Computed values

Task: estimate the HISS result for the O interstitial near the amorphous Al2O3/bixbyite In2O3(001) interface (7.5 Å into the bixbyite In2O3 from interface 1, bonded to 1 In + 2 O at charge +2, bonded to 4 In at charge -2) (remark: one site in one model; not converged with the cell's size; the same calculation in HSE06 missed its lab check).
Answer: transition level above valence band of bixbyite In2O3 (+2/+1) 1.44 eV